At the PBEsol level, Na<sub>2</sub>AlF<sub>5</sub> (Immm) (lattice fixed to that of Ag<sub>2</sub>AlF<sub>5</sub>) shows a ⟨d<sub>NN</sub>⟩ of 1.942 Å and an average nearest-neighbor distance at the 6-coordinate Na site of 2.393 Å.
At the HSE06 level, MnRu<sub>2</sub>Ga (R-3m) (+1.5% biaxial strain in (10-10), no Poisson relaxation) shows a calculated VBM–CBM gap of 0.00 eV.
At the r2SCAN+rVV10 level, Ta<sub>5</sub>W<sub>4</sub>Mo (P4/mmm) shows a formation energy from the elements of -0.12 eV/atom.
According to LDA, iron distannide (Fddd) (spin-polarized, FM) has a net magnetic moment μ of 0.51 μB per atom.
Experimentally, HfSiO4 (amorphous) has a band gap of 6.0 eV. According to r2SCAN, hafnium(IV) silicate (Cmmm) has a calculated VBM–CBM gap of 2.46 eV.
According to r2SCAN, MgNbNi<sub>2</sub> (Fm-3m) has a ρ<sub>calc</sub> of 7.021 g/cm³, a ⟨d<sub>NN</sub>⟩ of 2.622 Å, a lattice constant a of 6.055 Å and an average nearest-neighbor distance at the 8-coordinate Ni site of 2.622 Å.
At the PBEsol level, BeTl<sub>2</sub>PbTe<sub>4</sub> (Fmm2) (lattice fixed to that of BeTl<sub>2</sub>GeTe<sub>4</sub>) shows a N(E) within ~0.4 eV of E<sub>F</sub> of 0.329 states/eV per atom.
At the WC level, SrPd2In (R-3m) shows a N(E) within ~0.2 eV of E<sub>F</sub> of 0.491 states/eV per atom.
According to rev-vdW-DF2, chlorine azide (Cmc2<sub>1</sub>) has a m<sub>e</sub>* of 1.58 mₑ.
According to GAM, LiGeBiS<sub>3</sub> (P3m1) has a lowest Γ-point phonon frequency excluding acoustic modes (imaginary reported as negative) of 21.60 cm^-1, an average electronic part of the relative permittivity of 9.002 and a zero-frequency electronic refractive index (directional average) of 3.000.
According to HSE06, Na<sub>5</sub>H<sub>4</sub>F (R-3m) (+1% biaxial strain in (0001), no Poisson relaxation) has a ⟨d<sub>NN</sub>⟩ of 2.396 Å, a min. H–1NN distance of 2.407 Å and a largest H–ligand distance in the first coordination shell of 2.409 Å.
At the vdW-DF-C09 level, TaMoReSe<sub>6</sub> (Cm) (remark: doubtful: it includes the strain energy of another functional's geometry) shows a formation energy from the elements of -0.63 eV/atom.
According to MACE-MPA-0 (machine-learned potential), HfTa<sub>2</sub>Mn<sub>3</sub> (I4/mmm) (I4/mmm-type order, 56% pairs of dissimilar atoms) has a formation energy from the elements of -0.27 eV/atom.
According to PBEsol, TiTe<sub>5</sub> (Cmmm) has a ρ<sub>calc</sub> of 6.723 g/cm³, a ⟨d<sub>NN</sub>⟩ of 2.893 Å, a lattice constant a of 3.889 Å, a cell parameter along the b axis of 14.54 Å, a c-axis lattice parameter of 5.993 Å and an average nearest-neighbor distance at the 6-coordinate Ti site of 2.855 Å.
At the LDA (VWN)+SOC level, RuIn<sub>2</sub> (P4/mmm) shows a N(E) within ~0.4 eV of E<sub>F</sub> of 0.490 states/eV per atom.
At the PET-OMat-S (machine-learned potential) level, Mg<sub>3</sub>CdO<sub>4</sub> (Cmmm) shows a Hill shear modulus of 84.42 GPa, an E<sub>VRH</sub> of 211.8 GPa, a maximum phonon frequency at Γ (simulation cell) of 553.4 cm^-1, a ν<sub>VRH</sub> of 0.255, a polycrystalline longitudinal sound velocity of 7.299 km s⁻¹ and a polycrystalline transverse sound velocity of 4.188 km s⁻¹.